Crystal & Symmetry & System & Theory & Remark & Result \\
\hline
rhombohedral Mo7V & No. 166 & neutral vanadium-site vacancy (v_V), cell size N_atoms = 32 & HSEsol & - & DOS within ~0.4 eV of E_F 0.465 states/eV per atom \\
hexagonal Ca2Ir3Ti & No. 194 & neutral Ca on the Ir site (Ca_Ir), cell size N_atoms = 36 & HISS & - & DOS within ~0.4 eV of E_F 0.423 states/eV per atom \\
trigonal AlCo2Si2 & No. 164 & Li substituting for Al (Li_Al), 1-in-6 replacement & DFT (r2SCAN) & - & DOS within ~0.4 eV of E_F 0.404 states/eV per atom \\
Ba2Sr3Ca4 & C2/m & neutral Ba interstitial, 36-atom cell & hybrid DFT (HSE06) & - & DOS within ~0.4 eV of E_F 1.075 states/eV per atom \\
A15 Nb3Ge & Pm-3n & Re substituting for Nb, 1 in 24 & HISS & doubtful: the cells may differ in a second way, such as a distortion that only some of them made, so their differences needn't come from the stated change & DOS within ~0.4 eV of E_F 0.684 states/eV per atom \\
rhombohedral Ca2CuPt3 & No. 166 & neutral Pt on the Cu site (Pt_Cu), cell size N_atoms = 24 & DFT (PBEsol) & - & DOS within ~0.4 eV of E_F 0.542 states/eV per atom \\
orthorhombic AgAl6NiRu2 & No. 38 & neutral Ni on the Ru site (Ni_Ru) (next to 9 Al, 1 Ni and 4 Ru), cell size N_atoms = 30 & hybrid DFT (HSE06) & - & DOS within ~0.4 eV of E_F 0.203 states/eV per atom \\
tetragonal CuSn4Ti & No. 124 & Nb substituting for Ti (Nb_Ti), 1-in-4 replacement & DFT (PBEsol) & - & DOS within ~0.4 eV of E_F 0.591 states/eV per atom \\
trigonal S5Se3Ta2W2 & No. 156 & neutral Se-site vacancy (V_Se) (site 3 of 3), cell size N_atoms = 36 & OFR2 & - & DOS within ~0.4 eV of E_F 0.302 states/eV per atom \\
orthorhombic Ge5Ni2Pt6Si3Sr4 & No. 42 & - & DFT (PBEsol) & - & DOS within ~0.4 eV of E_F 0.522 states/eV per atom; formation energy referenced to the P-4m2 phases of Sr2NiPt3Si4 and Sr2NiPt3Ge4 0.826 meV atom⁻¹ \\
SnSi3C2Ge2 & P3m1 & neutral Sn vacancy (site 2 of 2), 48-atom cell & hybrid DFT (HSE06) & - & DOS within ~0.4 eV of E_F 0.119 states/eV per atom \\
orthorhombic N4Ti3V & No. 65 & Mn substituting for vanadium (Mn_V), 1-in-4 replacement & hybrid DFT (HSE06) & doubtful: the cells may be in different spin or electronic states, so their differences needn't come from the stated change & DOS within ~0.4 eV of E_F 0.211 states/eV per atom \\
cubic Cu3MoSe4 & No. 215 & - & DFT (r2SCAN) & - & DOS within ~0.4 eV of E_F 0.724 states/eV per atom \\
tetragonal AlMg2Rh2 & No. 127 & - & optB86b-vdW & - & DOS within ~0.4 eV of E_F 0.282 states/eV per atom \\
tetragonal InIr2Ti2 & No. 127 & neutral Ti on the In site (Ti_In), cell size N_atoms = 30 & TM & - & DOS within ~0.4 eV of E_F 0.644 states/eV per atom \\
monoclinic AuCu2GeMg4 & No. 12 & - & MGGAC & - & DOS within ~0.4 eV of E_F 0.266 states/eV per atom \\